First-principles data

Calculations on RaZn2Si2 in I4/mmm with r2SCAN yield a bulk modulus of 64 GPa, a shear modulus of 45 GPa and a Young's modulus of 109 GPa.

With r2SCAN, we obtain for Nb4Tc3Si in P4mm a volume of 15.9 Å³/atom.

With HSE06, we obtain for La3SbO4(OH) in R3m a calculated band gap of 1.30 eV.

Calculations on Tl2HgGeO4 in I-42m with r²SCAN+rVV10 yield a net moment of 0.00 μB/atom.

Calculations on LiFeS2 in Pna21 with r2SCAN yield a calculated least direct gap of 1.51 eV.

With r²SCAN+rVV10, we obtain for RbNb3O2N4 in Cmcm a density of 4.87 g/cm³, an energy above competing phases of 32 meV/atom and a cohesive energy of 6.24 eV/atom.

Calculations on KLiP2O6 in C2 with r2SCAN yield a net moment of 0.00 μB/atom.

Calculations on Rb2PdS2 in Immm with r²SCAN+rVV10 yield a density of 4.39 g/cm³, an energy above competing phases of -70 meV/atom and a cohesive energy of 3.52 eV/atom.

Calculations on Na2AgCl3 in P-3m1 with r²SCAN+rVV10 yield an energy of formation of -1.65 eV/atom.

Calculations on Tl2CdF4 in Pbam with r2SCAN yield a density of 7.58 g/cm³, an energy above competing phases of 19 meV/atom and a cohesive energy of 3.38 eV/atom.

Calculations on SiICl in P-1 with rev-vdW-DF2 yield a net moment of 0.00 μB/atom.

With PBE, we obtain for LiB2H7 in Fdd2 a calculated band gap of 6.53 eV.